{"formula": "Hf3VMn8", "sg": "Cm", "xc": "DFT (r2SCAN)", "heat of formation [eV per atom]": -0.10}
{"formula": "TbAsS", "sg": "Pnma", "xc": "DFT (r2SCAN)", "single-crystal elastic constant C11 [GPa]": 173, "single-crystal elastic constant C12 [GPa]": 39.5, "single-crystal elastic constant C13 [GPa]": 41.8, "single-crystal elastic constant C22 [GPa]": 186, "single-crystal elastic constant C23 [GPa]": 59.8, "single-crystal elastic constant C33 [GPa]": 168}
{"formula": "Sc2In", "sg": "P63/mmc", "xc": "DFT (r2SCAN)", "single-crystal elastic constant C11 [GPa]": 131, "single-crystal elastic constant C12 [GPa]": 64.0, "single-crystal elastic constant C13 [GPa]": 27.3, "single-crystal elastic constant C33 [GPa]": 140, "single-crystal elastic constant C44 [GPa]": 44.2}
{"formula": "Ag2MnSnS4", "sg": "I-42m", "xc": "r2SCAN shifted to the HSE06 gap", "long-wavelength index of refraction": 2.51, "optical permittivity ε_opt": 6.29, "real refractive index (589 nm)": 2.69, "optical anisotropy Δn in the long-wavelength limit": 0.055, "birefringence at 589 nm": 0.130, "photon energy at which the direct absorption coefficient reaches 1 μm⁻¹ [eV]": 1.57}
{"formula": "Tl3Pu2SbSe6", "sg": "C2/m", "xc": "r2SCAN+rVV10", "electron effective mass [m0]": 6.90}
{"formula": "K2BaBiH", "sg": "P4/mmm", "xc": "r2SCAN+rVV10 shifted to the HSE06 gap", "ordinary refractive index at 589 nm": 3.30, "n (E ∥ c, λ = 589 nm)": 2.92}
{"formula": "TiPd2", "sg": "Immm", "xc": "DFT (r2SCAN)", "⟨V_Bader⟩(Ti) [Å³]": 9.6, "⟨V_Bader⟩(Pd) [Å³]": 18.0}
{"formula": "Pd6B", "sg": "Fddd", "xc": "DFT (r2SCAN)", "optical dielectric constant (real part, 633 nm)": -8.7, "imaginary part of the dielectric function at 633 nm": 18}
{"formula": "Cs3Au2Br11", "sg": "P21/c", "xc": "r2SCAN+rVV10", "minimum gold–bromine bond distance d_min [Å]": 2.45, "distance between nearest bromine atoms [Å]": 2.56, "minimum cesium–bromine bond distance d_min [Å]": 3.57}
{"formula": "Ca3La2PuN6", "sg": "C2/m", "xc": "DFT (r2SCAN)", "Pu 5f orbital occupancy per atom": 4.9, "barycentre of the filled part of the Pu 5f band referenced to the valence band edge Ev [eV]": -1.65, "N 2p orbital occupancy per atom": 4.1, "barycentre of the filled part of the N 2p band referenced to the valence band edge Ev [eV]": -1.98}
{"formula": "ordered Cs0.75Rb0.25Cl", "sg": "Cmmm", "xc": "r2SCAN+rVV10 shifted to the HSE06 gap", "photon energy at which the direct absorption coefficient reaches 1 μm⁻¹ [eV]": 6.29, "computed absorption onset relative to the band gap [eV]": 0.10, "photon energy at which the direct absorption coefficient reaches 10 μm⁻¹ [eV]": 6.81, "direct optical absorption coefficient α at λ = 589 nm [per μm]": 0.00, "ideal solar conversion efficiency of a 0.5 micron thick PV cell without phonon-assisted absorption [%]": 0.0}
{"formula": "CsIn4Cl5", "sg": "C2/m", "xc": "r2SCAN+rVV10", "energy spacing of the two uppermost valence bands [eV]": 0.48}
{"formula": "BaPt2Ge2", "sg": "Cmcm", "xc": "DFT (r2SCAN)", "single-crystal elastic constant C11 [GPa]": 142, "single-crystal elastic constant C12 [GPa]": 69.4, "single-crystal elastic constant C13 [GPa]": 21.3, "single-crystal elastic constant C22 [GPa]": 134, "single-crystal elastic constant C23 [GPa]": 46.1, "single-crystal elastic constant C33 [GPa]": 76.2}
{"formula": "Na2ScGaI6", "sg": "R3", "xc": "r2SCAN+rVV10", "heat of formation [eV per atom]": -1.18}
{"formula": "MgZrGe", "sg": "Pnma", "xc": "DFT (r2SCAN)", "ε″ (interband, 0.5 eV)": 44, "ε″ (interband, 0.75 eV)": 30, "ε″ (interband, 1 eV)": 28, "ε″ (interband, 1.25 eV)": 24, "ε″ (interband, 1.5 eV)": 24, "ε″ (interband, 2 eV)": 18}
{"formula": "Sc4NiPd2Ag", "sg": "R-3m", "xc": "DFT (r2SCAN)", "single-crystal elastic constant C11 [GPa]": 162, "single-crystal elastic constant C12 [GPa]": 87.6, "single-crystal elastic constant C13 [GPa]": 82.7, "single-crystal elastic constant C33 [GPa]": 162, "single-crystal elastic constant C44 [GPa]": 34.0, "single-crystal elastic constant C14 [GPa]": -1.5}